Calculated properties

CdHg2ZnS2Se2 in Pmm2 was studied in LDA (remark: doubtful: it includes the strain energy of another functional's geometry), where its mixing energy relative to Cd$_3$ZnS$_2$Se$_2$ and Hg$_3$ZnS$_2$Se$_2$ in the Pmm2 structure equals 1.211 meV/atom.